Calculated properties

When the gas-phase ion-pair formation e⁻ + SiCpF3 → SiF3⁻ + Cp⁺ + e⁻ is calculated with PBE0-D3(BJ)//ωB97X-D3(BJ) (remark: not checked against measurements), the 0 K thermochemical threshold energy is 9.31 eV.
We ran CCSD(T)//ωB97X-D3(BJ) on the O⁻ + AsBr⁺ ion-pair channel of gas-phase AsOBr under electron impact (remark: not checked against measurements) and found that its 0 K thermochemical threshold energy is 12.51 eV.
When the gas-phase dissociative electron attachment e⁻ + SiF2(OMe) → SiF2 + OCH3⁻ is calculated with CCSD(T)//ωB97X-D3(BJ) (remark: not checked against measurements), the 0 K thermochemical threshold energy is 1.34 eV.
When the gas-phase dissociative electron attachment e⁻ + Et2O → CH3CHOCH2CH3⁻ + H (parent molecule: diethyl ether) is calculated with r2SCAN-D4//ωB97X-D3(BJ) (remark: not checked against measurements), the 0 K thermochemical threshold energy is 4.14 eV.
We ran B2GP-PLYP-D3(BJ)//ωB97X-D3(BJ) on the Br⁻ + FeBr(CO)⁺ ion-pair channel of gas-phase FeBr₂(CO) under electron impact (remark: not checked against measurements) and found that its 0 K thermochemical threshold energy is 7.81 eV.
We ran B2GP-PLYP-D3(BJ)//ωB97X-D3(BJ) on the gas-phase dissociative electron attachment e⁻ + HfH(NMe2) → HfH + NMe2⁻ (remark: not checked against measurements; the spin-orbit correction may lower a closed shell slightly too much) and found that its 0 K thermochemical threshold energy is 3.76 eV.
We ran CCSD(T)//ωB97X-D3(BJ) on the gas-phase dissociative electron attachment e⁻ + SF2Cl → SF2⁻ + Cl (remark: not checked against measurements) and found that its 0 K thermochemical threshold energy is -0.51 eV.
We ran CCSD(T)//ωB97X-D3(BJ) on the gas-phase dissociative electron attachment e⁻ + SiHBrI2 → SiBrI2 + H⁻ (remark: not checked against measurements) and found that its 0 K thermochemical threshold energy is 2.89 eV.
We ran ωB97M-V//ωB97X-D3(BJ) on the gas-phase electron-impact dissociative ionization e + SiCl₂(AsH₃) → SiCl(AsH₃)⁺ + Cl + 2e (remark: not checked against measurements) and found that its 0 K thermochemical threshold energy is 10.73 eV.
When the reaction AlH₂(OSiH₃)(g) + e⁻ → AlH₂⁺(g) + SiH₃O(g) + 2e⁻ is calculated with PBE0-D3(BJ)//ωB97X-D3(BJ) (remark: not checked against measurements), the 0 K thermochemical threshold energy is 12.75 eV.
When the gas-phase electron-impact dissociative ionization e + RuClBr₂ → RuBr₂⁺ + Cl + 2e is calculated with B2GP-PLYP-D3(BJ)//ωB97X-D3(BJ) (remark: not checked against measurements; a ground state's spin is unsure), the 0 K thermochemical threshold energy is 11.78 eV.
When the gas-phase dissociative electron attachment e⁻ + Si(CH2SiMe3)(OMe)3 → Si(CH2SiMe3)(OMe)2⁻ + OCH3 is calculated with PBE0-D3(BJ)//ωB97X-D3(BJ) (remark: not checked against measurements), the 0 K thermochemical threshold energy is 3.76 eV.
When the reaction SiH₂(NiPr₂)(g) + e⁻ → SiH₂⁺(g) + NiPr₂(g) + 2e⁻ is calculated with B2GP-PLYP-D3(BJ)//ωB97X-D3(BJ) (remark: not checked against measurements), the 0 K thermochemical threshold energy is 11.90 eV.
We ran CCSD(T)//ωB97X-D3(BJ) on the process POF₃(g) + e⁻ → PF₃(g) + O⁺(g) + 2e⁻ (remark: not checked against measurements) and found that its 0 K thermochemical threshold energy is 19.09 eV.
We ran ωB97M-V//ωB97X-D3(BJ) on the gas-phase dissociative ionization e⁻ + ZnEt2(thf) → ZnEt(thf) + C2H5⁺ + 2 e⁻ (thf: tetrahydrofuran) (remark: not checked against measurements) and found that its 0 K thermochemical threshold energy is 10.94 eV.
When the I⁻ + BClI⁺ ion-pair channel of gas-phase BClI₂ under electron impact is calculated with CCSD(T)//ωB97X-D3(BJ) (remark: not checked against measurements), the 0 K thermochemical threshold energy is 7.38 eV.
When the gas-phase dissociative ionization e⁻ + LaEtCl2 → LaCl2⁺ + C2H5 + 2 e⁻ is calculated with ωB97M-V//ωB97X-D3(BJ) (remark: not checked against measurements), the 0 K thermochemical threshold energy is 8.67 eV.
We ran B2GP-PLYP-D3(BJ)//ωB97X-D3(BJ) on the gas-phase dissociative electron attachment e⁻ + SnCl3(NEt2) → SnCl3 + NEt2⁻ (remark: not checked against measurements) and found that its 0 K thermochemical threshold energy is 1.93 eV.
We ran ωB97M-V//ωB97X-D3(BJ) on the gas-phase ion-pair formation e⁻ + NiCl2(NHMe2) → NiCl2⁻ + HNMe2⁺ + e⁻ (remark: not checked against measurements) and found that its 0 K thermochemical threshold energy is 6.65 eV.
When the gas-phase dissociative electron attachment e⁻ + SiMe(NHMe) → SiMe + NHMe⁻ is calculated with ωB97M-V//ωB97X-D3(BJ) (remark: not checked against measurements), the 0 K thermochemical threshold energy is 3.96 eV.
We ran CCSD(T)//ωB97X-D3(BJ) on dissociative electron attachment to gas-phase Bi(OH) giving Bi⁻ + OH (remark: not checked against measurements) and found that its 0 K thermochemical threshold energy is 1.64 eV.
When the gas-phase dissociative electron attachment e⁻ + InH(OiPr) → In(OiPr) + H⁻ is calculated with r2SCAN-D4//ωB97X-D3(BJ) (remark: not checked against measurements), the 0 K thermochemical threshold energy is 0.35 eV.
We ran B2GP-PLYP-D3(BJ)//ωB97X-D3(BJ) on the gas-phase dissociative electron attachment e⁻ + Ir(acac)2 → Ir(acac)⁻ + acac (acac: acetylacetonato) (remark: not checked against measurements; a ground state's spin is unsure) and found that its 0 K thermochemical threshold energy is 4.51 eV.
We ran B2GP-PLYP-D3(BJ)//ωB97X-D3(BJ) on the process SbBr₃(g) + e⁻ → SbBr₂(g) + Br⁺(g) + 2e⁻ (remark: not checked against measurements) and found that its 0 K thermochemical threshold energy is 14.41 eV.